Calculated properties

a learned potential, which relaxed it where DFT didn't gives tetragonal NbCo2Ni (space group P4/mmm) a volume from machine-learning force field relaxation without DFT refinement of 11.96 Å³/atom, a formation energy after relaxation with a machine-learned potential only of -0.173 eV per atom and a MLIP E_hull (MLIP-relaxed structure) of 23 meV per atom.

PBE0 gives rhombohedral Li2Ca2O3 (space group R-3m) a computed minimum direct band gap of 7.22 eV and a density of 2.96 g/cm³.

r²SCAN+rVV10 gives the (001) orthorhombic LuSI surface (space group Pmmn) a specific surface energy of 0.10 J m⁻².

DFT-r2SCAN predicts that orthorhombic CsNiGe (space group Pnma) has a computed bandgap of 0.00 eV.

DFT-PBE predicts that orthorhombic LaRe4Si2 (space group Cmmm) has a net magnetic moment μ of 0.00 Bohr magnetons per atom.

DFT-PBE predicts that C14 Laves phase ScRe2 has a net magnetic moment μ of 0.00 Bohr magnetons per atom.

DFT-PBEsol gives a contact with 3 atomic layers of ZnS sandwiched between Ti and GaP(110) a log₁₀ D(E_midgap) of 13.08 per eV and cm² and a work of separation of 1.18 J m⁻².

PBEsol predicts that HfO2: monoclinic HfO2 with 3 O added, in charge state −2, structure bbebb6 has an E − E_initial of -0.39 eV.

PBE-D3 gives Zr in STF-type silica with 2 Ge a binding energy of CH3CN of 102 kJ/mol, a density of 1.94 g/cm³ and a diameter of the largest free sphere (Df) of 4.6 Å.

DFT-r2SCAN gives the (11-20) rhombohedral KNi12B6 surface (space group R-3m) (spin polarisation off) a specific surface energy of 2.08 J m⁻².

DFT-r2SCAN predicts that the (0001) surface of Na3ScF6 (space group R3) has a specific surface energy of 0.40 J m⁻².

DFT-r2SCAN predicts that the (001) tetragonal ZrGa surface (space group I41/amd) has a specific surface energy of 1.54 J m⁻².